Computed values

Compound  System  Theory  Remark  Binding energy of the Mo 3d5/2 photoemission line (zero at the Fermi level, calibrated using one measured line) [eV]  Mo 3d5/2 relative binding energy (substrate line set to zero) [eV]
clean Mo(110)  surface Mo atom (bonded to H and 10 Mo, and to C of the adsorbate; level with the adsorbate-free surface's top heavy atom; one of 2 alike) beside reacted NiCp2 (split into C10H9Ni (on Mo) and H (on Mo)), surface concentration Γ = 0.89 nm⁻²  PBEsol ΔSCF on r2SCAN+rVV10 geometries  its lab check passed, but had no case like this; other products may be lower  227.70  -0.20